First-principles data

1. tetragonal Au2In2SnSb [No. 115]: PBEsol minimum optical phonon frequency ω_min at the Γ point (imaginary modes negative) 41.98 cm^-1, ab-plane electron-phonon resistivity at 300 K 20.53 μΩ·cm, c-axis ρ_e-ph at 300 K 19.81 μΩ·cm, λ_e-ph 0.618, conduction-electron mean free path at 300 K 7.037 nm
2. hexagonal NaAlAsH [No. 186], external pressure of 3 GPa: PBEsol+D3(BJ)-ATM (remark: without LO-TO splitting) ω_max(Γ) 1686 cm^-1
3. Ga2B2N2SbAs [Cm]: HSE06 ΔE_f -0.07 eV atom⁻¹
4. tetragonal Zn4SSe2Te [No. 121]: r²SCAN minimum optical phonon frequency ω_min at the Γ point (imaginary modes negative) 70.56 cm^-1, average κ_L at 300 K 12.31 W/mK, κ_ph(300 K) perpendicular to the c axis 12.27 W/mK, κ_ph ∥ c at 300 K 12.39 W/mK, isotopically pure lattice thermal conductivity κ_pure at 300 K, averaged over x, y and z 12.88 W/mK
5. rhombohedral In4AlAs4Sb [No. 160]: PET-MAD-S 1.6 (machine-learned potential) V/N 28.5 Å3/atom
6. monoclinic BiInSb2S6 [No. 8], external pressure of 4 GPa: RS-DDH+SOC calculated E_g (direct) 0.907 eV
7. monoclinic Ba2Sc2O5 [No. 12]: PBEsol minimum optical phonon frequency ω_min at the Γ point (imaginary modes negative) 84.18 cm^-1
8. cubic RbMgCl3 [No. 221]: PET-OMAD-S+D3(BJ) (machine-learned potential) (remark: without LO-TO splitting) ω_max(Γ) 309 cm^-1
9. Y4OS3 [Cmmm]: MACE-MPA-0 (machine-learned potential) G_Hill 54.28 GPa, Young's modulus E in the Hill approximation 137.3 GPa, ν (Hill average) 0.265, polycrystalline longitudinal sound velocity 5.845 km s⁻¹, S-wave velocity of the polycrystalline material 3.305 km s⁻¹, elastic-constant Debye temperature T_D 406.3 K
10. trigonal CaCoPtO6 [No. 149], cell parameters taken from CaIrPtO6: r²SCAN+rVV10 density of states within about 0.2 eV of the Fermi energy 0.459 states/eV per atom, spin polarisation near the Fermi level -96.14 %, highest spin moment of any atom 0.977 μB
11. TaRh2Zn [P4/mmm]: PBEsol V/N 14.4 Å3/atom
12. monoclinic Ra4SO3 [No. 12]: r²SCAN average distance between O and its 6 nearest neighbours 2.877 Å, average distance between S and its 6 nearest neighbours 3.229 Å
13. cubic Ca6HfO8 [No. 225]: r²SCAN+D3(BJ) ΔE_f -3.41 eV atom⁻¹
14. hexagonal SrAuAg [No. 187]: RPA@r²SCAN ΔE_f -0.48 eV atom⁻¹
15. NaNbO2 [R3m]: r²SCAN calculated band-gap energy 1.72 eV
16. monoclinic MgMn5SSe5 [No. 8]: N12 (remark: not the ground state) ΔE_f -0.28 eV atom⁻¹